Relaxed structures from a DFT study of atomic N adsorbed on Ir(111) precovered with 1.9 (Cp) per nm²

They can include metastable forms and reference structures, such as a clean host or a free molecule. Learned potentials proposed many of the starting structures, and made any amorphous part.

A slab (C15H15Ir150N), relaxed in rev-vdW-DF2 with the first 100 atoms held:
181
Lattice="13.643 0 0 -6.8215 11.8152 0 0 0 27.5" pbc="T T F"
Ir 1.364 0.788 6
Ir 4.093 0.788 6
Ir 6.821 0.788 6
Ir 9.55 0.788 6
Ir 12.279 0.788 6
Ir 0 3.151 6
Ir 2.729 3.151 6
Ir 5.457 3.151 6
Ir 8.186 3.151 6
Ir 10.914 3.151 6
Ir -1.364 5.514 6
Ir 1.364 5.514 6
Ir 4.093 5.514 6
Ir 6.822 5.514 6
Ir 9.55 5.514 6
Ir -2.729 7.877 6
Ir 0 7.877 6
Ir 2.729 7.877 6
Ir 5.457 7.877 6
Ir 8.186 7.877 6
Ir -4.093 10.24 6
Ir -1.364 10.24 6
Ir 1.364 10.24 6
Ir 4.093 10.24 6
Ir 6.822 10.24 6
Ir 0 0 8.228
Ir 2.729 0 8.228
Ir 5.457 0 8.228
Ir 8.186 0 8.228
Ir 10.914 0 8.228
Ir -1.364 2.363 8.228
Ir 1.364 2.363 8.228
Ir 4.093 2.363 8.228
Ir 6.822 2.363 8.228
Ir 9.55 2.363 8.228
Ir -2.729 4.726 8.228
Ir 0 4.726 8.228
Ir 2.729 4.726 8.228
Ir 5.457 4.726 8.228
Ir 8.186 4.726 8.228
Ir -4.093 7.089 8.228
Ir -1.364 7.089 8.228
Ir 1.364 7.089 8.228
Ir 4.093 7.089 8.228
Ir 6.821 7.089 8.228
Ir -5.457 9.452 8.228
Ir -2.729 9.452 8.228
Ir 0 9.452 8.228
Ir 2.729 9.452 8.228
Ir 5.457 9.452 8.228
Ir 0 1.575 10.456
Ir 2.729 1.575 10.456
Ir 5.457 1.575 10.456
Ir 8.186 1.575 10.456
Ir 10.914 1.575 10.456
Ir -1.364 3.938 10.456
Ir 1.364 3.938 10.456
Ir 4.093 3.938 10.456
Ir 6.822 3.938 10.456
Ir 9.55 3.938 10.456
Ir -2.729 6.301 10.456
Ir 0 6.301 10.456
Ir 2.729 6.301 10.456
Ir 5.457 6.301 10.456
Ir 8.186 6.301 10.456
Ir -4.093 8.665 10.456
Ir -1.364 8.665 10.456
Ir 1.364 8.665 10.456
Ir 4.093 8.665 10.456
Ir 6.821 8.665 10.456
Ir -5.457 11.027 10.456
Ir -2.729 11.027 10.456
Ir 0 11.027 10.456
Ir 2.729 11.027 10.456
Ir 5.457 11.027 10.456
Ir 1.364 0.788 12.684
Ir 4.093 0.788 12.684
Ir 6.821 0.788 12.684
Ir 9.55 0.788 12.684
Ir 12.279 0.788 12.684
Ir 0 3.151 12.684
Ir 2.729 3.151 12.684
Ir 5.457 3.151 12.684
Ir 8.186 3.151 12.684
Ir 10.914 3.151 12.684
Ir -1.364 5.514 12.684
Ir 1.364 5.514 12.684
Ir 4.093 5.514 12.684
Ir 6.822 5.514 12.684
Ir 9.55 5.514 12.684
Ir -2.729 7.877 12.684
Ir 0 7.877 12.684
Ir 2.729 7.877 12.684
Ir 5.457 7.877 12.684
Ir 8.186 7.877 12.684
Ir -4.093 10.24 12.684
Ir -1.364 10.24 12.684
Ir 1.364 10.24 12.684
Ir 4.093 10.24 12.684
Ir 6.822 10.24 12.684
Ir 8.197 0.017 14.907
Ir 13.622 0.004 14.908
Ir -1.363 2.377 14.904
Ir 1.364 2.383 14.907
Ir 4.1 2.363 14.894
Ir 6.826 2.364 14.911
Ir 9.536 2.354 14.905
Ir 0 4.723 14.912
Ir 2.718 4.713 14.915
Ir 5.474 4.724 14.916
Ir 8.168 4.717 14.907
Ir 10.921 4.706 14.909
Ir -4.088 7.094 14.9
Ir -1.366 7.091 14.912
Ir 1.364 7.083 14.896
Ir 4.086 7.103 14.915
Ir 6.82 7.093 14.894
Ir 2.745 9.44 14.909
Ir -5.456 9.451 14.91
Ir -2.729 9.453 14.854
Ir -0.008 9.454 14.9
Ir 5.452 9.455 14.911
Ir -4.09 11.808 14.9
Ir -1.363 11.813 14.909
Ir 4.108 11.807 14.905
Ir -0.003 1.563 17.048
Ir 9.561 3.944 17.046
Ir -2.764 6.274 17.047
Ir 0.042 11.011 17.048
Ir 2.714 11.036 17.044
Ir -5.461 11.072 17.045
Ir 2.743 1.562 17.068
Ir 5.433 1.564 17.143
Ir 10.912 1.576 17.056
Ir 4.08 3.948 17.052
Ir 0 6.33 17.14
Ir 2.745 6.304 17.056
Ir 5.456 6.287 17.052
Ir 8.189 6.321 17.073
Ir 6.844 8.649 17.142
Ir 1.343 8.662 17.071
Ir -4.141 8.635 17.157
Ir -1.313 8.642 17.159
Ir -2.739 11.084 17.157
Ir 8.203 1.558 17.281
Ir -1.393 3.933 17.275
Ir 1.393 3.933 17.276
Ir 6.81 3.968 17.275
Ir 4.073 8.644 17.273
Ir 5.462 11.053 17.278
N -2.728 9.45 18.242
C 5.929 1.85 19.196
C -0.004 5.755 19.194
C 6.344 8.94 19.194
C 7.308 1.278 19.279
C 8.273 2.344 19.319
C 6.123 3.331 19.274
C -0.743 3.476 19.313
C 0.748 3.479 19.315
C 7.528 3.636 19.316
C -1.188 4.845 19.274
C 1.183 4.849 19.275
C 4.965 8.366 19.272
C 3.997 9.429 19.313
C 6.148 10.42 19.275
C 4.741 10.721 19.315
H 7.486 0.279 19.682
H 5.348 3.987 19.674
H -2.141 5.187 19.679
H 2.138 5.194 19.674
H 4.786 7.367 19.671
H 6.923 11.074 19.68
H 5.154 1.4 19.827
H 9.263 2.261 19.769
H -1.309 2.659 19.763
H 1.321 2.663 19.757
H 7.949 4.54 19.757
H -0.008 6.65 19.827
H 7.121 8.495 19.826
H 3.004 9.339 19.756
H 4.318 11.62 19.766

A slab (C15H15Ir150N), relaxed in rev-vdW-DF2 with the first 100 atoms held:
181
Lattice="13.643 0 0 -6.8215 11.8152 0 0 0 27.5" pbc="T T F"
Ir 1.364 0.788 6
Ir 4.093 0.788 6
Ir 6.821 0.788 6
Ir 9.55 0.788 6
Ir 12.279 0.788 6
Ir 0 3.151 6
Ir 2.729 3.151 6
Ir 5.457 3.151 6
Ir 8.186 3.151 6
Ir 10.914 3.151 6
Ir -1.364 5.514 6
Ir 1.364 5.514 6
Ir 4.093 5.514 6
Ir 6.822 5.514 6
Ir 9.55 5.514 6
Ir -2.729 7.877 6
Ir 0 7.877 6
Ir 2.729 7.877 6
Ir 5.457 7.877 6
Ir 8.186 7.877 6
Ir -4.093 10.24 6
Ir -1.364 10.24 6
Ir 1.364 10.24 6
Ir 4.093 10.24 6
Ir 6.822 10.24 6
Ir 0 0 8.228
Ir 2.729 0 8.228
Ir 5.457 0 8.228
Ir 8.186 0 8.228
Ir 10.914 0 8.228
Ir -1.364 2.363 8.228
Ir 1.364 2.363 8.228
Ir 4.093 2.363 8.228
Ir 6.822 2.363 8.228
Ir 9.55 2.363 8.228
Ir -2.729 4.726 8.228
Ir 0 4.726 8.228
Ir 2.729 4.726 8.228
Ir 5.457 4.726 8.228
Ir 8.186 4.726 8.228
Ir -4.093 7.089 8.228
Ir -1.364 7.089 8.228
Ir 1.364 7.089 8.228
Ir 4.093 7.089 8.228
Ir 6.821 7.089 8.228
Ir -5.457 9.452 8.228
Ir -2.729 9.452 8.228
Ir 0 9.452 8.228
Ir 2.729 9.452 8.228
Ir 5.457 9.452 8.228
Ir 0 1.575 10.456
Ir 2.729 1.575 10.456
Ir 5.457 1.575 10.456
Ir 8.186 1.575 10.456
Ir 10.914 1.575 10.456
Ir -1.364 3.938 10.456
Ir 1.364 3.938 10.456
Ir 4.093 3.938 10.456
Ir 6.822 3.938 10.456
Ir 9.55 3.938 10.456
Ir -2.729 6.301 10.456
Ir 0 6.301 10.456
Ir 2.729 6.301 10.456
Ir 5.457 6.301 10.456
Ir 8.186 6.301 10.456
Ir -4.093 8.665 10.456
Ir -1.364 8.665 10.456
Ir 1.364 8.665 10.456
Ir 4.093 8.665 10.456
Ir 6.821 8.665 10.456
Ir -5.457 11.027 10.456
Ir -2.729 11.027 10.456
Ir 0 11.027 10.456
Ir 2.729 11.027 10.456
Ir 5.457 11.027 10.456
Ir 1.364 0.788 12.684
Ir 4.093 0.788 12.684
Ir 6.821 0.788 12.684
Ir 9.55 0.788 12.684
Ir 12.279 0.788 12.684
Ir 0 3.151 12.684
Ir 2.729 3.151 12.684
Ir 5.457 3.151 12.684
Ir 8.186 3.151 12.684
Ir 10.914 3.151 12.684
Ir -1.364 5.514 12.684
Ir 1.364 5.514 12.684
Ir 4.093 5.514 12.684
Ir 6.822 5.514 12.684
Ir 9.55 5.514 12.684
Ir -2.729 7.877 12.684
Ir 0 7.877 12.684
Ir 2.729 7.877 12.684
Ir 5.457 7.877 12.684
Ir 8.186 7.877 12.684
Ir -4.093 10.24 12.684
Ir -1.364 10.24 12.684
Ir 1.364 10.24 12.684
Ir 4.093 10.24 12.684
Ir 6.822 10.24 12.684
Ir -0.011 0.018 14.906
Ir 2.735 0.001 14.911
Ir 5.462 0.001 14.908
Ir 8.199 0.01 14.918
Ir 9.532 2.349 14.905
Ir -1.351 2.351 14.907
Ir 1.361 2.366 14.912
Ir 4.095 2.354 14.912
Ir 6.821 2.364 14.914
Ir 0.022 4.715 14.908
Ir 2.715 4.723 14.916
Ir 5.47 4.716 14.912
Ir 8.167 4.71 14.903
Ir 10.913 4.714 14.893
Ir -4.086 7.097 14.898
Ir -1.365 7.1 14.898
Ir 1.367 7.103 14.903
Ir 4.088 7.103 14.902
Ir 6.818 7.085 14.879
Ir 0.005 9.448 14.927
Ir 2.728 9.449 14.913
Ir 5.44 9.441 14.914
Ir -5.449 9.46 14.902
Ir -2.728 9.459 14.856
Ir 4.086 11.811 14.896
Ir -1.397 3.957 17.044
Ir 4.094 3.982 17.036
Ir 9.578 3.956 17.043
Ir 2.736 6.287 17.046
Ir -5.495 11.013 17.047
Ir 0.008 11.034 17.035
Ir 2.735 1.561 17.14
Ir 5.444 1.565 17.145
Ir 10.913 1.569 17.061
Ir -2.734 6.257 17.067
Ir -0.033 6.309 17.067
Ir 5.477 6.315 17.061
Ir 8.188 6.324 17.072
Ir 6.841 8.649 17.073
Ir 2.748 11.041 17.14
Ir 5.469 11.036 17.053
Ir -4.156 8.632 17.16
Ir -1.333 8.622 17.156
Ir -2.736 11.075 17.155
Ir -0.03 1.562 17.275
Ir 8.206 1.58 17.275
Ir 1.369 3.967 17.27
Ir 6.809 3.982 17.272
Ir 1.337 8.653 17.273
Ir 4.129 8.655 17.277
N -2.734 9.451 18.24
C 2.233 1.853 19.191
C 5.941 1.883 19.193
C 2.741 10.447 19.192
C 0.852 1.287 19.274
C 7.322 1.316 19.272
C -0.11 2.356 19.311
C 8.286 2.382 19.311
C 2.044 3.336 19.269
C 6.135 3.366 19.271
C 0.639 3.645 19.307
C 7.54 3.671 19.311
C 1.997 8.168 19.312
C 3.486 8.168 19.313
C 1.554 9.535 19.273
C 3.926 9.537 19.274
H 0.67 0.289 19.678
H 7.497 0.326 19.69
H 2.814 3.992 19.678
H 5.367 4.026 19.677
H 7.961 4.578 19.746
H 4.062 7.351 19.748
H 0.595 9.857 19.684
H 4.882 9.876 19.678
H 2.996 1.4 19.836
H 5.182 1.433 19.844
H -1.103 2.275 19.754
H 9.28 2.3 19.755
H 0.217 4.547 19.752
H 1.421 7.353 19.753
H 2.753 11.329 19.847

A slab (C15H15Ir150N), relaxed in rev-vdW-DF2 with the first 100 atoms held:
181
Lattice="13.643 0 0 -6.8215 11.8152 0 0 0 27.5" pbc="T T F"
Ir 1.364 0.788 6
Ir 4.093 0.788 6
Ir 6.821 0.788 6
Ir 9.55 0.788 6
Ir 12.279 0.788 6
Ir 0 3.151 6
Ir 2.729 3.151 6
Ir 5.457 3.151 6
Ir 8.186 3.151 6
Ir 10.914 3.151 6
Ir -1.364 5.514 6
Ir 1.364 5.514 6
Ir 4.093 5.514 6
Ir 6.822 5.514 6
Ir 9.55 5.514 6
Ir -2.729 7.877 6
Ir 0 7.877 6
Ir 2.729 7.877 6
Ir 5.457 7.877 6
Ir 8.186 7.877 6
Ir -4.093 10.24 6
Ir -1.364 10.24 6
Ir 1.364 10.24 6
Ir 4.093 10.24 6
Ir 6.822 10.24 6
Ir 0 0 8.228
Ir 2.729 0 8.228
Ir 5.457 0 8.228
Ir 8.186 0 8.228
Ir 10.914 0 8.228
Ir -1.364 2.363 8.228
Ir 1.364 2.363 8.228
Ir 4.093 2.363 8.228
Ir 6.822 2.363 8.228
Ir 9.55 2.363 8.228
Ir -2.729 4.726 8.228
Ir 0 4.726 8.228
Ir 2.729 4.726 8.228
Ir 5.457 4.726 8.228
Ir 8.186 4.726 8.228
Ir -4.093 7.089 8.228
Ir -1.364 7.089 8.228
Ir 1.364 7.089 8.228
Ir 4.093 7.089 8.228
Ir 6.821 7.089 8.228
Ir -5.457 9.452 8.228
Ir -2.729 9.452 8.228
Ir 0 9.452 8.228
Ir 2.729 9.452 8.228
Ir 5.457 9.452 8.228
Ir 0 1.575 10.456
Ir 2.729 1.575 10.456
Ir 5.457 1.575 10.456
Ir 8.186 1.575 10.456
Ir 10.914 1.575 10.456
Ir -1.364 3.938 10.456
Ir 1.364 3.938 10.456
Ir 4.093 3.938 10.456
Ir 6.822 3.938 10.456
Ir 9.55 3.938 10.456
Ir -2.729 6.301 10.456
Ir 0 6.301 10.456
Ir 2.729 6.301 10.456
Ir 5.457 6.301 10.456
Ir 8.186 6.301 10.456
Ir -4.093 8.665 10.456
Ir -1.364 8.665 10.456
Ir 1.364 8.665 10.456
Ir 4.093 8.665 10.456
Ir 6.821 8.665 10.456
Ir -5.457 11.027 10.456
Ir -2.729 11.027 10.456
Ir 0 11.027 10.456
Ir 2.729 11.027 10.456
Ir 5.457 11.027 10.456
Ir 1.364 0.788 12.684
Ir 4.093 0.788 12.684
Ir 6.821 0.788 12.684
Ir 9.55 0.788 12.684
Ir 12.279 0.788 12.684
Ir 0 3.151 12.684
Ir 2.729 3.151 12.684
Ir 5.457 3.151 12.684
Ir 8.186 3.151 12.684
Ir 10.914 3.151 12.684
Ir -1.364 5.514 12.684
Ir 1.364 5.514 12.684
Ir 4.093 5.514 12.684
Ir 6.822 5.514 12.684
Ir 9.55 5.514 12.684
Ir -2.729 7.877 12.684
Ir 0 7.877 12.684
Ir 2.729 7.877 12.684
Ir 5.457 7.877 12.684
Ir 8.186 7.877 12.684
Ir -4.093 10.24 12.684
Ir -1.364 10.24 12.684
Ir 1.364 10.24 12.684
Ir 4.093 10.24 12.684
Ir 6.822 10.24 12.684
Ir 8.197 0.018 14.904
Ir 13.623 0.002 14.904
Ir -1.369 2.377 14.911
Ir 1.363 2.375 14.901
Ir 4.099 2.364 14.894
Ir 6.825 2.366 14.912
Ir 9.536 2.353 14.905
Ir -2.719 4.712 14.9
Ir -0.005 4.727 14.911
Ir 2.722 4.725 14.9
Ir 5.473 4.724 14.915
Ir 8.168 4.717 14.907
Ir -4.089 7.093 14.9
Ir -1.357 7.088 14.919
Ir 1.353 7.085 14.907
Ir 4.086 7.103 14.912
Ir 6.818 7.094 14.892
Ir 2.745 9.441 14.91
Ir -5.456 9.453 14.911
Ir -2.729 9.454 14.855
Ir -0.007 9.454 14.899
Ir 5.451 9.456 14.913
Ir -4.09 11.808 14.9
Ir -1.364 11.813 14.908
Ir 4.108 11.806 14.905
Ir 9.559 3.944 17.04
Ir 4.07 3.953 17.049
Ir -2.764 6.276 17.039
Ir 0.04 11.017 17.047
Ir 2.712 11.038 17.045
Ir -5.463 11.074 17.046
Ir -0.002 1.565 17.054
Ir 2.732 1.569 17.072
Ir 5.43 1.568 17.142
Ir 10.912 1.576 17.061
Ir 2.743 6.303 17.054
Ir 5.45 6.287 17.053
Ir 8.19 6.32 17.072
Ir 6.844 8.648 17.142
Ir -1.314 8.659 17.146
Ir 1.343 8.675 17.072
Ir 1.393 3.924 17.153
Ir -4.142 8.635 17.157
Ir -2.741 11.088 17.16
Ir 8.201 1.562 17.28
Ir -1.386 3.917 17.277
Ir 6.81 3.97 17.274
Ir 0.001 6.327 17.273
Ir 4.073 8.647 17.275
Ir 5.461 11.052 17.28
N -2.731 9.45 18.24
C 5.928 1.855 19.194
C 0.875 4.218 19.195
C 6.347 8.939 19.193
C 7.307 1.282 19.277
C 8.273 2.347 19.317
C 6.123 3.336 19.272
C -0.505 3.644 19.271
C 7.529 3.639 19.315
C -1.471 4.71 19.316
C 0.679 5.697 19.279
C -0.726 6.001 19.318
C 4.969 8.365 19.271
C 4 9.429 19.314
C 6.152 10.419 19.274
C 4.746 10.721 19.316
H 7.484 0.282 19.678
H -0.683 2.647 19.677
H 5.348 3.993 19.67
H 1.452 6.356 19.678
H -1.149 6.908 19.75
H 4.789 7.365 19.668
H 6.928 11.074 19.676
H 5.151 1.407 19.824
H 9.264 2.26 19.765
H 1.646 3.768 19.834
H 7.948 4.544 19.757
H -2.462 4.627 19.764
H 7.125 8.493 19.825
H 3.009 9.341 19.76
H 4.324 11.621 19.767

A slab (C15H15Ir150N), relaxed in rev-vdW-DF2 with the first 100 atoms held:
181
Lattice="13.643 0 0 -6.8215 11.8152 0 0 0 27.5" pbc="T T F"
Ir 1.364 0.788 6
Ir 4.093 0.788 6
Ir 6.821 0.788 6
Ir 9.55 0.788 6
Ir 12.279 0.788 6
Ir 0 3.151 6
Ir 2.729 3.151 6
Ir 5.457 3.151 6
Ir 8.186 3.151 6
Ir 10.914 3.151 6
Ir -1.364 5.514 6
Ir 1.364 5.514 6
Ir 4.093 5.514 6
Ir 6.822 5.514 6
Ir 9.55 5.514 6
Ir -2.729 7.877 6
Ir 0 7.877 6
Ir 2.729 7.877 6
Ir 5.457 7.877 6
Ir 8.186 7.877 6
Ir -4.093 10.24 6
Ir -1.364 10.24 6
Ir 1.364 10.24 6
Ir 4.093 10.24 6
Ir 6.822 10.24 6
Ir 0 0 8.228
Ir 2.729 0 8.228
Ir 5.457 0 8.228
Ir 8.186 0 8.228
Ir 10.914 0 8.228
Ir -1.364 2.363 8.228
Ir 1.364 2.363 8.228
Ir 4.093 2.363 8.228
Ir 6.822 2.363 8.228
Ir 9.55 2.363 8.228
Ir -2.729 4.726 8.228
Ir 0 4.726 8.228
Ir 2.729 4.726 8.228
Ir 5.457 4.726 8.228
Ir 8.186 4.726 8.228
Ir -4.093 7.089 8.228
Ir -1.364 7.089 8.228
Ir 1.364 7.089 8.228
Ir 4.093 7.089 8.228
Ir 6.821 7.089 8.228
Ir -5.457 9.452 8.228
Ir -2.729 9.452 8.228
Ir 0 9.452 8.228
Ir 2.729 9.452 8.228
Ir 5.457 9.452 8.228
Ir 0 1.575 10.456
Ir 2.729 1.575 10.456
Ir 5.457 1.575 10.456
Ir 8.186 1.575 10.456
Ir 10.914 1.575 10.456
Ir -1.364 3.938 10.456
Ir 1.364 3.938 10.456
Ir 4.093 3.938 10.456
Ir 6.822 3.938 10.456
Ir 9.55 3.938 10.456
Ir -2.729 6.301 10.456
Ir 0 6.301 10.456
Ir 2.729 6.301 10.456
Ir 5.457 6.301 10.456
Ir 8.186 6.301 10.456
Ir -4.093 8.665 10.456
Ir -1.364 8.665 10.456
Ir 1.364 8.665 10.456
Ir 4.093 8.665 10.456
Ir 6.821 8.665 10.456
Ir -5.457 11.027 10.456
Ir -2.729 11.027 10.456
Ir 0 11.027 10.456
Ir 2.729 11.027 10.456
Ir 5.457 11.027 10.456
Ir 1.364 0.788 12.684
Ir 4.093 0.788 12.684
Ir 6.821 0.788 12.684
Ir 9.55 0.788 12.684
Ir 12.279 0.788 12.684
Ir 0 3.151 12.684
Ir 2.729 3.151 12.684
Ir 5.457 3.151 12.684
Ir 8.186 3.151 12.684
Ir 10.914 3.151 12.684
Ir -1.364 5.514 12.684
Ir 1.364 5.514 12.684
Ir 4.093 5.514 12.684
Ir 6.822 5.514 12.684
Ir 9.55 5.514 12.684
Ir -2.729 7.877 12.684
Ir 0 7.877 12.684
Ir 2.729 7.877 12.684
Ir 5.457 7.877 12.684
Ir 8.186 7.877 12.684
Ir -4.093 10.24 12.684
Ir -1.364 10.24 12.684
Ir 1.364 10.24 12.684
Ir 4.093 10.24 12.684
Ir 6.822 10.24 12.684
Ir -0.002 0.008 14.89
Ir 2.734 0.009 14.925
Ir 8.186 0.005 14.91
Ir -1.358 2.357 14.898
Ir 1.368 2.363 14.912
Ir 4.083 2.356 14.906
Ir 6.833 2.36 14.91
Ir 9.531 2.354 14.914
Ir 0.022 4.716 14.911
Ir 2.723 4.718 14.895
Ir 5.458 4.738 14.906
Ir 8.184 4.737 14.898
Ir 10.913 4.719 14.883
Ir -1.374 7.096 14.905
Ir 1.366 7.088 14.889
Ir 4.108 7.076 14.915
Ir 6.824 7.086 14.91
Ir 9.543 7.084 14.928
Ir 5.462 9.448 14.898
Ir -5.455 9.45 14.91
Ir -2.73 9.456 14.855
Ir -0.012 9.471 14.921
Ir 2.729 9.458 14.904
Ir -1.357 11.801 14.909
Ir 4.086 11.812 14.898
Ir 5.45 1.589 17.044
Ir 6.821 3.93 17.038
Ir -1.387 3.951 17.048
Ir 4.104 3.95 17.039
Ir -0.033 1.565 17.149
Ir 10.938 1.591 17.053
Ir 9.572 3.949 17.065
Ir -2.714 6.241 17.074
Ir -0.004 6.314 17.078
Ir 2.715 6.313 17.065
Ir 1.365 8.627 17.056
Ir -4.106 8.664 17.117
Ir 4.076 8.676 17.051
Ir -5.499 11.028 17.051
Ir 2.769 11.016 17.146
Ir 5.455 11.027 17.066
Ir -2.727 11.077 17.131
Ir -1.305 8.612 17.153
Ir 6.827 8.69 17.151
Ir 2.744 1.559 17.272
Ir 8.203 1.615 17.283
Ir 1.355 3.964 17.266
Ir 5.423 6.298 17.272
Ir 8.215 6.298 17.287
Ir 0.033 11.034 17.262
N -2.704 9.461 18.235
C 0.485 1.863 19.194
C 6.82 8.087 19.199
C 2.278 11.327 19.194
C 8.889 0.992 19.275
C 1.864 1.289 19.274
C 7.48 1.278 19.325
C 2.83 2.353 19.316
C 0.681 3.344 19.27
C 2.087 3.645 19.311
C 6.049 5.816 19.313
C 7.538 5.801 19.326
C 5.623 7.19 19.269
C 7.995 7.162 19.295
C 0.905 10.742 19.271
C -0.071 11.794 19.317
H 2.047 0.289 19.672
H 9.657 1.655 19.678
H -0.091 4.005 19.667
H 2.505 4.553 19.748
H 4.67 7.542 19.666
H 8.949 7.489 19.711
H 0.728 9.736 19.654
H -1.068 11.684 19.746
H -0.286 1.419 19.836
H 7.05 2.175 19.773
H 3.824 2.264 19.756
H 5.466 5.006 19.753
H 8.104 4.977 19.761
H 6.824 8.977 19.841
H 3.057 10.889 19.829

A slab (C15H15Ir150), relaxed in rev-vdW-DF2 with the first 100 atoms held:
180
Lattice="13.643 0 0 -6.8215 11.8152 0 0 0 27.5" pbc="T T F"
Ir 1.364 0.788 6
Ir 4.093 0.788 6
Ir 6.821 0.788 6
Ir 9.55 0.788 6
Ir 12.279 0.788 6
Ir 0 3.151 6
Ir 2.729 3.151 6
Ir 5.457 3.151 6
Ir 8.186 3.151 6
Ir 10.914 3.151 6
Ir -1.364 5.514 6
Ir 1.364 5.514 6
Ir 4.093 5.514 6
Ir 6.822 5.514 6
Ir 9.55 5.514 6
Ir -2.729 7.877 6
Ir 0 7.877 6
Ir 2.729 7.877 6
Ir 5.457 7.877 6
Ir 8.186 7.877 6
Ir -4.093 10.24 6
Ir -1.364 10.24 6
Ir 1.364 10.24 6
Ir 4.093 10.24 6
Ir 6.822 10.24 6
Ir 0 0 8.228
Ir 2.729 0 8.228
Ir 5.457 0 8.228
Ir 8.186 0 8.228
Ir 10.914 0 8.228
Ir -1.364 2.363 8.228
Ir 1.364 2.363 8.228
Ir 4.093 2.363 8.228
Ir 6.822 2.363 8.228
Ir 9.55 2.363 8.228
Ir -2.729 4.726 8.228
Ir 0 4.726 8.228
Ir 2.729 4.726 8.228
Ir 5.457 4.726 8.228
Ir 8.186 4.726 8.228
Ir -4.093 7.089 8.228
Ir -1.364 7.089 8.228
Ir 1.364 7.089 8.228
Ir 4.093 7.089 8.228
Ir 6.821 7.089 8.228
Ir -5.457 9.452 8.228
Ir -2.729 9.452 8.228
Ir 0 9.452 8.228
Ir 2.729 9.452 8.228
Ir 5.457 9.452 8.228
Ir 0 1.575 10.456
Ir 2.729 1.575 10.456
Ir 5.457 1.575 10.456
Ir 8.186 1.575 10.456
Ir 10.914 1.575 10.456
Ir -1.364 3.938 10.456
Ir 1.364 3.938 10.456
Ir 4.093 3.938 10.456
Ir 6.822 3.938 10.456
Ir 9.55 3.938 10.456
Ir -2.729 6.301 10.456
Ir 0 6.301 10.456
Ir 2.729 6.301 10.456
Ir 5.457 6.301 10.456
Ir 8.186 6.301 10.456
Ir -4.093 8.665 10.456
Ir -1.364 8.665 10.456
Ir 1.364 8.665 10.456
Ir 4.093 8.665 10.456
Ir 6.821 8.665 10.456
Ir -5.457 11.027 10.456
Ir -2.729 11.027 10.456
Ir 0 11.027 10.456
Ir 2.729 11.027 10.456
Ir 5.457 11.027 10.456
Ir 1.364 0.788 12.684
Ir 4.093 0.788 12.684
Ir 6.821 0.788 12.684
Ir 9.55 0.788 12.684
Ir 12.279 0.788 12.684
Ir 0 3.151 12.684
Ir 2.729 3.151 12.684
Ir 5.457 3.151 12.684
Ir 8.186 3.151 12.684
Ir 10.914 3.151 12.684
Ir -1.364 5.514 12.684
Ir 1.364 5.514 12.684
Ir 4.093 5.514 12.684
Ir 6.822 5.514 12.684
Ir 9.55 5.514 12.684
Ir -2.729 7.877 12.684
Ir 0 7.877 12.684
Ir 2.729 7.877 12.684
Ir 5.457 7.877 12.684
Ir 8.186 7.877 12.684
Ir -4.093 10.24 12.684
Ir -1.364 10.24 12.684
Ir 1.364 10.24 12.684
Ir 4.093 10.24 12.684
Ir 6.822 10.24 12.684
Ir 2.727 0.004 14.892
Ir 5.461 0.009 14.898
Ir 8.193 0.017 14.918
Ir -1.367 2.375 14.915
Ir 1.363 2.373 14.903
Ir 4.1 2.366 14.898
Ir 6.825 2.365 14.913
Ir 9.54 2.357 14.908
Ir -2.717 4.716 14.913
Ir -0.003 4.727 14.912
Ir 2.722 4.724 14.903
Ir 5.473 4.725 14.918
Ir 8.171 4.718 14.908
Ir -1.347 7.079 14.904
Ir 1.356 7.082 14.91
Ir 4.086 7.102 14.915
Ir 6.815 7.093 14.896
Ir 9.548 7.086 14.894
Ir 2.745 9.443 14.911
Ir -2.729 9.453 14.893
Ir 0.004 9.451 14.893
Ir 5.452 9.455 14.913
Ir 8.174 9.452 14.898
Ir 4.104 11.807 14.908
Ir 6.805 11.813 14.916
Ir 9.561 3.951 17.045
Ir -2.763 6.327 17.044
Ir 0.007 1.562 17.059
Ir 2.732 1.567 17.069
Ir 5.428 1.557 17.141
Ir 10.913 1.575 17.063
Ir 4.071 3.947 17.052
Ir 2.737 6.306 17.057
Ir 5.454 6.289 17.056
Ir 8.195 6.324 17.068
Ir -4.084 8.664 17.074
Ir -1.37 8.688 17.071
Ir 1.343 8.675 17.07
Ir 6.852 8.652 17.144
Ir -5.421 11.046 17.055
Ir -2.74 11.019 17.08
Ir -0.006 10.99 17.055
Ir 2.708 11.034 17.05
Ir 1.391 3.924 17.157
Ir 8.197 1.554 17.273
Ir -1.386 3.921 17.273
Ir 6.81 3.968 17.274
Ir 0 6.333 17.27
Ir 4.075 8.649 17.279
Ir 5.469 11.051 17.275
C 5.929 1.851 19.191
C 0.87 4.229 19.198
C 6.351 8.942 19.193
C 7.307 1.276 19.272
C 8.274 2.34 19.315
C 6.126 3.332 19.272
C 7.532 3.633 19.315
C -0.51 3.655 19.275
C -1.477 4.72 19.311
C 0.672 5.709 19.275
C -0.734 6.011 19.312
C 4.972 8.37 19.274
C 4.006 9.435 19.318
C 6.158 10.422 19.273
C 4.753 10.726 19.318
H 7.483 0.277 19.671
H -0.689 2.658 19.681
H 5.353 3.989 19.674
H 1.442 6.367 19.68
H -1.159 6.917 19.745
H 4.792 7.371 19.675
H 6.935 11.077 19.67
H 5.153 1.404 19.824
H 9.266 2.251 19.761
H 1.641 3.785 19.84
H 7.953 4.537 19.756
H -2.47 4.635 19.753
H 7.128 8.495 19.825
H 3.013 9.349 19.763
H 4.333 11.628 19.765
